* low-cristobalite SiO₂(101) with 4.9 single silanol groups per square nanometre, reaction O-WCl4* + BH3 → O-WHCl3* + BH2Cl (ligand swap with a co-reactant; following O-H* + WCl5 → O-WCl4* + HCl; the grafted W is bonded to one O and one OH of the surface), 1.63 nm² simulation cell: transition-state theory on rev-vdW-DF2//r2SCAN+rVV10 (remark: not checked against measurements; a lower path may exist; the products lie above the transition state) log10 of the reaction rate per free site in s⁻¹ from the gas at 1 Torr and 300 °C 5.1, log10 of the reaction rate per free site in s⁻¹ from the gas at 1 Torr and 400 °C 5.0, log10 of the rate constant in s⁻¹ from the adsorbed state at 100 °C 4.0, log10 of the rate constant in s⁻¹ from the adsorbed state at 200 °C 6.2, log10 of the rate constant in s⁻¹ from the adsorbed state at 300 °C 7.6, log10 of the rate constant in s⁻¹ from the adsorbed state at 400 °C 8.6
* bilayer GaSe-structure In₂SeTe in AbbA CbbC stacking with Se faces meeting at the interface (Te-In-In-Se below, Se-In-In-Te above), stacking listed bottom to top, anions in uppercase: rev-vdW-DF2 with spin-orbit coupling (remark: not checked against measurements) calculated electronic band gap 0.59 eV
* TaN(100) (cubic, clean, distorted), Cl atom (bonded to Ta of the surface; one of 2 alike) of reacted SOCl2 (split into OS (on Ta) and 2 × Cl (on Ta)), adsorbed at an areal density of 0.65/nm²: RPBE ΔSCF on r2SCAN+rVV10 geometries (remark: its lab check passed, but had no case like this; the thin slab distorts; the surface is metastable, as it has a lower form; the slab is probably too thin, so it may be 0.4 eV off; other products may be lower) Cl 2p3/2 BE (vs. EF, one-point calibration to experiment) 198.33 eV
* theta-Al₂O₃, Mg_Al–F_O pair, charge +1, spin 1/2, on the O site with 3 Al at a mean 1.83 Å and the Al site with 6 O at a mean 1.93 Å, about C1 symmetry, nucleus: F with 2 Al at 1.78 to 2.09 Å and 1 Mg at 2.13 Å, part of the defect, 3.11 Å from the atom with the most spin: HSE (remark: HSE06, which gave the structure, may spread the hole too far) N↑ − N↓ in the atom's Voronoi cell -0.001 electrons
* monoclinic HfO₂, W_Hf–Al_Hf pair, charge -2, spin 3/2, about C1 symmetry, nucleus: Hf with 7 O at 2.02 to 2.27 Å, 3.36 Å from the atom with the most spin: PBEsol on HSE06 geometries (remark: hardly checked against measurements for such a metal; the isotropic part lacks core polarization) A_iso(¹⁷⁷Hf) 9.05 MHz, ¹⁷⁷Hf anisotropic hyperfine parameter b (A∥ = a + 2b) -0.31 MHz
* reduced-density amorphous InGaZnO₄ (ρ = 5.53 g cm⁻³), O atom (neighbours Ga at 1.85 Å (which has 4 O), Zn at 2.06 Å (5 O), In at 2.18 Å (5 O); 1.74 Å from the defect) at an O vacancy (charge +2; the missing O was bonded to 2 In and 2 Zn; nearest metals In at 2.0 Å, Zn at 2.5 Å, In at 2.6 Å, Zn at 3.1 Å and Zn at 3.3 Å), broadening width 1 eV, energies corrected to reproduce the experimental peak in ZnO: r2SCAN with a full core hole (remark: not checked against measurements; a learned potential made the glass; includes a lasting rearrangement of the glass) peak absorption cross section at the oxygen K edge (1st peak out of 3) 1.27 Mb, O K-edge absorption cross section at the 2nd of 3 peaks 0.49 Mb, O K-edge XANES peak cross-section (peak 3 of 3) 0.46 Mb
* zinc blende SiGe, V_Si–B_Si pair, ordered compound, not a random alloy, M_tot(q = -1) = 2 μB, M_tot(q = -2) = 1 μB: DD-r2SCAN (remark: the spin is unsure; the pair isn't bound at some charges; such values missed their lab check) vertical PL energy, conduction band electron captured by the defect at q = -1 0.20 eV, vertical defect-to-conduction-band transition energy, initial charge -2 0.47 eV, Eem for hole capture at q = -2 (vertical, if radiative) 0.63 eV, Franck-Condon photoionization energy for hole release from charge -1 0.90 eV
* amorphous oxide of indium, magnesium and zinc, metal atomic ratio 3:1:2: r²SCAN (remark: a learned potential made the glass; not checked against measurements; sensitive to soft modes) ionic part of the static dielectric constant 9.5
* shorted metal-ferroelectric-metal structure of Pca2_1 HfO₂(111) with Ru(0001) as top and bottom electrodes, 6 cation planes thick, hcp Ru strained to fit the film, abrupt single-domain model, polarization counted from cubic fluorite, with 1/2 O removed and 1/2 F added for each outermost cation at its top interface, polarized toward the top interface: RPBE on r2SCAN+rVV10 geometries (remark: the same calculation in HSE06 missed its lab check) electron Schottky barrier height with polarization pointing away from the interface 1.92 eV, φBn at the interface where P points from the film into the electrode 2.04 eV, hole barrier Φh at the interface with negative bound polarization charge 2.60 eV, Schottky barrier for holes ΦBp (P toward the contact) 2.48 eV
* bixbyite In2O3 (Ia-3), N on O's site next to a vacancy of In, on the In site with 6 O neighbours at a mean 2.19 Å, net spin 1 μB at charge +1 and 2 μB at charge 0, in a metastable form at charge +1: r²SCAN (remark: one charge is never the lowest (negative U); the host also self-traps holes; such energies were too low in their lab check) Eem for hole capture at q = 0 (vertical, if radiative) 0.13 eV
* 180° domain wall on (100) in ferroelectric orthorhombic Pca2_1 HfO₂ with W substituted for Hf at the wall, unflipped tetragonal distortion, zero polar-layer shift across the wall, q = +2, defect at x = 0, y = 0, z = 0 of the nonpolar parent cell, areal density 1/(51 Å²) on the wall: r2SCAN+rVV10 shortest W bond length at the most stable site at the domain wall 1.83 Å, W Bader charge at the energetically favoured wall site 3.15 e, distance from W to its nearest bonded neighbour in the preferred domain 1.83 Å, net atomic charge of W from Bader analysis, preferred domain 3.15 e
* Ru substituting for Ni at the (011) twin boundary in MnP-type NiSi, 1.51 solute atoms per nm²: PBEsol + Landauer transport (remark: the same calculation in r2SCAN missed its lab check on pure metals' clean boundaries; may not be converged) segregation-induced change in GB specific resistance 0.17 fΩ m², resistance–area product (RA) 1.95 fΩ m², 1 − T̄ (T̄ = mean electron transmission probability) 52.7 %, conductance per area from the Landauer formula 0.2700 ×10¹⁵ S/m²